Calculated properties

- gaseous Mn(MeCp)(CO)2, name: dicarbonyl(methylcyclopentadienyl)manganese: ωB97M-V//ωB97X-D3(BJ) (remark: a ground state's spin is unsure) ΔE$_{elec}$(singlet − triplet) 0.19 eV
- CH$_{3}$CH(CH$_{3}$)CH$_{3}$* → CH$_{3}$C(CH$_{3}$)CH$_{3}$* + H* on the Al-terminated RuAl(100) surface: RPBE//rev-vdW-DF2 transition-state energy referenced to the vapor-phase reactant 2.11 eV